rhombohedral HgIn2Te4 [No. 146] was studied in r2SCAN meta-GGA, where its shear modulus equals 11 GPa and its Young's modulus equals 28 GPa.